First-principles data

WSiC$_{2}$ (space group P3m1) | PET-OMat-S (machine-learned potential) | stiffness matrix element C44: 38.79 GPa
La3Sn (space group Pm-3m) | DFT (PBEsol) | near-Fermi-level density of states (DOS, window half-width ≈ 0.2 eV): 1.249 states/eV per atom | ⟨v$_{F}$⟩: 3.247 10⁵ m/s